Simulation summary

Calculations on the aqueous cleavage of the Ge-Si bond of Ge(OH)2-Si on an edge of a ten-atom cage cut from silicon and capped with H, as on a (100) face, with Si elsewhere (a cluster model of SiGe) by HF (3 additional explicit waters, etchant concentration 1 mol/L, associative mechanism, alternative to the lowest-energy path located) with LC-ωPBE-D3(BJ)/SMD//B3LYP-D4 (remark: this method missed its lab check; ωB97M-V's barriers for Ge and SiGe are far above those from measured etch rates) yield a free energy of activation ΔG$_{act}$ (25 °C, max. rise from reactants or any prior minimum) of 144.6 kJ mol⁻¹. With ωB97M-V/C-PCM//B3LYP-D4, we obtain for the aqueous cleavage of the Hf-O bond of Hf(OH)3-OHf(OH)3 (a cluster model of HfO2) by HF2⁻ (6 further explicit waters, etchant at 1 mol/L, a path on which the metal first binds the new group) (remark: this method missed its lab check; includes the metal's uptake of water; the metal may hold too few waters; forms with a further bridge, which can be much lower, were left out) a complexation free energy at 25 °C (reactant complex minus separated reactants) of -177.3 kJ mol⁻¹, a free energy of the Hf–F bond-forming transition state TS1 relative to the isolated reactants at 25 °C of -145.7 kJ mol⁻¹, a relative Gibbs energy of intermediate 1 (bond intact, new group other than H2O on the metal center, 25 °C, separated reactants = 0) of -208.7 kJ mol⁻¹, a ΔG‡(TS2) with respect to the separated reactants for Hf–F bond formation at 25 °C of -181.2 kJ mol⁻¹, a second-intermediate free energy referenced to the free reactants (bond not yet broken, entering group other than water bonded to the metal, 25 °C) of -249.8 kJ mol⁻¹ and a Gibbs free energy of TS3 (Hf-O bond cleavage) relative to the separated reactants at 25 °C of -191.0 kJ mol⁻¹. Calculations on the reaction cyclo[CH(CH2CH3)CH2CH2CH2CH2]* → cyclo[C(CH2CH3)CH2CH2CH2CH2]* + H* on Al-terminated Ni2Al3(10-11) with RPBE//rev-vdW-DF2 yield a transition-state energy relative to the gas-phase reactant of 2.13 eV. With r²SCAN+rVV10, we obtain for yttrium atom replacing molybdenum next to a missing tellurium atom in a free-standing 2H-MoTe$_2$ monolayer (remark: such values missed their lab check) a (+/0) defect level above the top of the valence band of -0.17 eV, a (+/0) defect level below the bottom of the conduction band of 1.34 eV, a defect level ε(+1/0) with respect to the vacuum level of -5.24 eV, a (0/-) defect level above the top of the valence band of 0.53 eV, a (0/-) defect level below the bottom of the conduction band of 0.64 eV and a defect level ε(0/-1) with respect to the vacuum level of -4.54 eV. Calculations on the reaction Br(surface) + HF(g) → F(surface) + HBr(g) on Si(100)-(2×1):Br (one Br on each dimer atom) with 1.7 Br per nm² replaced by F (1.18 nm² surface cell) with rev-vdW-DF2//r²SCAN+rVV10 (remark: r2SCAN+rVV10 missed its lab check on metals) yield a mean reaction energy between zero coverage and this coverage of -0.14 eV and a coverage-averaged reaction energy, 0.8 nm⁻² → this coverage of -0.14 eV. Calculations on the band of the S-H stretch of weakly hydrogen-bonded SH2 bonded to Zn (the lower in wavenumber of 2 such; one mode per cell) at the reacting site before the step S-H* + HfCl4 → S-HfCl3* + HCl on zinc-blende ZnS(110), with one H2S for each top Zn, a third of them split into SH and H (1.2 nm² cell) with r²SCAN+rVV10 yield a mean length of the bonds involved in the stretch of 1.368 Å, a bond-parallel Cartesian force constant k$_∥$ between the two bonded atoms of 20.2 eV/Å² and a H···S hydrogen-bond length of 2.37 Å. Calculations on the reaction Ti-O + H2S → Ti-SH + H-O of one molecule with one Ti-O bond in a-TiO$_2$ (at the transition state for one representative 1.96 Å Ti–O bond, attacked Ti coordinated by 6 O, leaving O by 3 Ti at 99° and 102° to that bond) with r²SCAN+rVV10 (remark: a learned potential made the glass; other bonds change too; the attacked bond doesn't fully break) yield a Bader charge on Ti at the site of attack of 2.26 e, a Bader effective charge of the departing O atom of -1.16 e, a Bader charge on the S atom of the molecule of -0.20 e and a transferred-H Bader charge of 0.33 e. Calculations on a single Zn-for-Al substitution in the surface plane of RuAl(110) with mixed Al/Ru termination with rev-vdW-DF2 (remark: this method missed its lab check on pure metals) yield a Zn_Al defect formation energy with chemical potentials from solid Zn and solid Al of 1.16 eV and an energy change on moving the impurity to this site from an equivalent site 4.2 Å below the surface of -0.47 eV. Calculations on an added rhodium atom in sp²-hybridized amorphous BN (q = 0, ensemble mean over amorphous models, lowest-energy site in each) with HSE06 on r²SCAN geometries (remark: not checked against measurements; the glass is a bond-switching model; the guest binds to a flaw of the glass in some cells; the glass settled further in some cells) yield a formation energy with μ_Rh set to the energy of an isolated Rh atom of -3.75 eV. Calculations on Cl loss from adsorbed SiH$_3$Cl to give SiH$_3$* and Cl* on the Co/Si termination of CoSi(100) after preadsorption of 3.4 CO/nm² (surface cell area 1.17 nm²) with RPBE//rev-vdW-DF2 (remark: the barrier may be too high, as the path starts above the reactants' lowest state) yield a reverse reaction barrier with respect to separately adsorbed products of 0.63 eV and a transition-state energy relative to the gas-phase reactant of -0.22 eV. Calculations on an O atom (bonded to 3 Ga at 1.88 to 1.91 Å) (the lower in coupling of 2 such) in amorphous In-Ga oxide (In:Ga = 1:5) (defect-free, quenched sample 5) with r²SCAN with semicore states (remark: such values missed their lab check; a learned potential made the glass) yield a ¹⁷O quadrupole coupling constant (C_Q) of 5.86 MHz. Calculations on an O atom (bonded to 4 In; 3.99 Å from the defect) at interstitial H (charge +1; as a hydroxyl; nearest metals Zn at 2.4 Å, Ga at 2.5 Å, In at 2.7 Å, In at 2.7 Å and In at 3.0 Å) in non-crystalline In–Ga–Zn oxide with [In]:[Ga]:[Zn] = 5:1:6 with LAK on r²SCAN geometries (remark: such values missed their lab check; a learned potential made the glass; includes a lasting rearrangement of the glass) yield a ¹⁷O quadrupole coupling constant (C_Q) of 1.79 MHz. Calculations on the 8-formula-unit perovskite BaZrO$_3$ cell containing 1 Mg in place of Zr and 1 vacant O site (most stable configuration found, fully relaxed, monoclinic Cm, pseudocubic a ≤ b ≤ c) with LDA (remark: not checked against measurements; functionals disagree on whether it's polar; the cell is polar, so this may be a frozen ferroelectric's response; includes local shifts around the defects) yield a P$_{ionic}$ from formal oxidation states of 5.1 μC/cm2. With r²SCAN+rVV10, we obtain for an MFM capacitor at V = 0 (film: Pca21 Hf$_{0.5}$Zr$_{0.5}$O$_2$ (001), both electrodes: TiN (111) with Ti termination) (8 cation planes, ordered alloy model, TiN in the rock-salt structure strained to fit the film, abrupt interfaces with a single polar domain, P counted from cubic fluorite, top-interface first electrode plane with its metal swapped for Al, polarized away from the top interface) (remark: the same calculation in HSE06 missed its lab check; the film became distorted at an interface) a Φ$_n$ (P pointing away from the interface) of 0.81 eV, an E$_C$ − E$_F$ at the interface that the polarisation points towards of 0.37 eV, a hole Schottky barrier height with polarization pointing away from the interface of 3.77 eV and a p-type SBH (polarization into the interface) of 4.20 eV. With r²SCAN+rVV10, we obtain for Ni replacing Al ($\mathrm{Ni_{Al}}$) in ordered AlSb$_{0.5}$As$_{0.5}$ in P-4m2, #115 (alloy with ordered site occupancies) (remark: this charge state isn't settled) a Bader charge of the Ni atom in charge state +1 of 0.16 e. Calculations on a Zn atom (bonded to 5 O; to 4 O without the defect; 1.94 Å from the defect) at an O vacancy (charge +2; the missing O was bonded to 1 In and 3 Zn; nearest metals Zn at 1.9 Å, Zn at 2.1 Å, In at 2.5 Å, Zn at 2.6 Å and Zn at 3.1 Å) in non-crystalline In–Ga–Zn oxide with [In]:[Ga]:[Zn] = 2:1:3 with r2SCAN (remark: such values missed their lab check; a learned potential made the glass) yield a ⁶⁷Zn quadrupole coupling constant (C_Q) of 24.0 MHz and an asymmetry parameter η of the electric field gradient tensor of 0.38. Calculations on the splitting of Ga(OH)$_2$(H$_2$O)-NHGa(OH)$_2$(H$_2$O) (model cluster for GaN) at its Ga–N bond by the HF$_2$⁻ anion together with the NH$_4$⁺ cation in aqueous medium (3 additional explicit water molecules, 1 M pre-associated etchant, alternative to the lowest pathway found, incoming group binds to the metal first) with ωB97M-V/SMD//B3LYP-D4 (remark: this method missed its lab check; the metal has fewer neighbors than in many solids, so may react far more easily than its film; the metal may hold too few waters; ωB97M-V's barriers on metals are below measured ones; forms with a further bridge, which can be much lower, were left out) yield a free energy of activation ΔG$_{act}$ (25 °C, max. rise from reactants or any prior minimum) of 83.4 kJ mol⁻¹. Calculations on an O atom (bonded to 3 Ga at 1.84 to 2.02 Å) in amorphous Ga-Zn-O with Ga:Zn = 2:1 (defect-free quenched configuration #7) with r²SCAN with semicore states (remark: such values missed their lab check; a learned potential made the glass) yield a ¹⁷O quadrupole coupling constant (C_Q) of 5.72 MHz. With PBEsol on HSE06 geometries, we obtain for W replacing Hf paired with Sr replacing Hf ($\mathrm{W_{Hf}}$–$\mathrm{Sr_{Hf}}$) in m-hafnia (q = -2, S = 1, approximate C1 symmetry) an integrated spin density summed over all Hf sites of 0.14 electrons, an integrated spin density summed over all O sites of 0.52 electrons, an integrated spin density summed over all Sr sites of 0.00 electrons and an integrated spin density summed over all W sites of 1.33 electrons. With RPBE ΔSCF on r²SCAN+rVV10 geometries, we obtain for a Cl atom (in Cl3MoO; bonded to Mo; one of 2 alike) of reacted MoOCl4 (split into Cl3MoO (on Ir and O) and Cl (on Ir)) on Ir(111), with a quarter layer of O in fcc hollows (2×2) (coverage 0.98 per nm²) (remark: its lab check passed, but had no case like this; other products may be lower) an E$_B$(Cl 2p3/2) (E$_F$ = 0, calibrated to one experimental line) of 197.89 eV. With r2SCAN, we obtain for Ag impurity in rhodium silicide in Pnma, #62 (Δμ$_i$ ≤ 0 and vacancy E$_f$ ≥ 0 as the only bounds on the rich limits, no limits from other compounds) (remark: this method missed its lab check) an equilibrium activation energy for diffusion by the Si vacancy mechanism, relative to its most stable site (Rh-rich limit) of 1.74 eV and an equilibrium activation energy Q for diffusion via Si vacancies in the Si-rich limit, measured from its lowest-energy site of 6.25 eV. Calculations on the gas-phase protolysis TaH2Cp2F + HF → TaHCp2F2 + H2 with r²SCAN-D4//ωB97X-D3(BJ) (remark: the same calculation in ωB97M-V missed its lab check on transition metals' reaction enthalpies) yield a ΔH$_{rxn}$ at 298 K of -106.2 kJ mol⁻¹. Calculations on a Cl atom (bonded to Mo) of intact adsorbed MoO2Cl2 on In$_2$O$_3$(111) (bixbyite, clean surface) (adsorption density 0.56 nm⁻²) with r²SCAN ΔSCF on r²SCAN+rVV10 geometries (remark: its lab check passed, but had no case like this; at best metastable, as a reacted form is lower; less sure, as electrons probably drifted into a level that the hole pulls down) yield a Cl 2p3/2 BE (vs. E$_{vac}$ of the adsorbate-free surface, one-point calibration to experiment) of 204.23 eV. With PBEsol, we obtain for an ordered alloy with Ga substituting for 1 of 16 Ge atoms in germanium in Fd-3m, #227 (charge-neutral Ge$_{15}$Ga cell with R3m symmetry, under [111] uniaxial tensile stress, remaining stresses zero) a true stress σ at a tensile strain of 1% of 1.18 GPa, a true stress σ at a tensile strain of 2.5% of 2.87 GPa, a true stress σ at a tensile strain of 5% of 5.48 GPa, a true stress σ at a tensile strain of 7.5% of 8.06 GPa, a true stress σ at a tensile strain of 10% of 10.1 GPa and a true stress σ at a tensile strain of 12.5% of 11.8 GPa.